Calculations on the band of the symmetric C-H stretch of CH3 bonded to C (6 modes per cell) at the reacting site after the step N-H* + Mo(NtBu)2(NMe2)2 → N-Mo(NtBu)2(NMe2)* + HNMe2 on NH₂/NH-terminated β-Si₃N₄(0001) (6.0 NH₂ nm⁻², 6.0 NH nm⁻²) (1.5 nm² cell) with PBEsol (remark: not checked against measurements; the product may have lower forms; rough, from few k-points) yield a total in-plane IR intensity per cell (both components added) of 150 km/mol.

With r2SCAN+rVV10, we obtain for the band of the C-C stretch of CH bonded to two C and Co (the lower in wavenumber of 2 such; one mode per cell) at the reacting site after the step CoCp(CO)2 → Co(C5H5)(CO)* + CO* on clean Ir(111) (1.0 nm² cell) (remark: not checked against measurements; the product may have lower forms) an I_IR per cell (E ⊥ surface) of 0.2 km/mol.

Calculations on the band of the Si-H stretch of SiH3 bonded to C (2 modes per cell) at the reacting site after the step Si2H6(g) → SiH3* + SiH3* (at the two atoms of one dimer (bare Si and bare C)) on otherwise H-terminated Si(001)-2×1 (2.4 nm² cell) with PBEsol (remark: not checked against measurements; the product may have lower forms) yield an I_IR per cell (E ⊥ surface) of 30 km/mol.

Calculations on the band of the Si-O stretch of OH bonded to Si and Zn (one mode per cell) at the reacting site before the step Zn-O-H* + HfCl4 → Zn-O-HfCl3* + HCl (earlier: ZnMe2 binds at O-H and loses Me as CH4, then H2O replaces the grafted group's Me with OH, releasing CH4) on α-cristobalite SiO2(101) with 4.9 single silanols per nm² (1.6 nm² cell) with rev-vdW-DF2 (remark: not checked against measurements) yield an I_IR per cell (E ⊥ surface) of 25 km/mol.

With PBEsol, we obtain for the band of the bend of OH bonded to Ga and In (the higher in wavenumber of 2 such; one mode per cell) at the reacting site before the step O-AlCl2* + H2O → O-AlCl(OH)* + HCl (earlier: AlCl3 monomer binds at O-H and loses Cl as HCl) on amorphous InGaZnO₄ surface model (OH coverage = 6.9 nm⁻²) (1.2 nm² cell) (remark: not checked against measurements; one small patch, and a learned potential made the glass; rough, from few k-points) a total in-plane IR intensity per cell (both components added) of 100 km/mol.

With r2SCAN+rVV10, we obtain for the band of the symmetric C-H stretch of CH2 bonded to C and three Ru (one mode per cell) at the reacting site before the step Et* → CH2=CH2* + H* (earlier: Et is adsorbed alone) on bare Ru(0001) (1.0 nm² cell) (remark: not checked against measurements) an I_IR per cell (E ⊥ surface) of 4.9 km/mol.

Calculations on the band of the antisymmetric C-H stretch of CH2 bonded to C and N (the lower in wavenumber of 2 such; one mode per cell) at the reacting site after the step Hf(NEtMe)4 → Hf(NEtMe)3* + NEtMe* on Ge(100)-p(2×2) (clean, buckled dimers) (1.3 nm² cell) with PBEsol (remark: not checked against measurements; another conformer than in r2SCAN+rVV10; the product may have lower forms) yield an I_IR per cell (E ⊥ surface) of 21 km/mol.

With r2SCAN+rVV10, we obtain for the band of the antisymmetric C-H stretch of CH3 bonded to C (the 3rd highest in wavenumber of 3 such; one mode per cell) at the reacting site after the step ZnEt2 → ZnEt* + Et* on clean Rh(111) (1.0 nm² cell) (remark: not checked against measurements; the product may have lower forms) an I_IR per cell (E ⊥ surface) of 0.2 km/mol.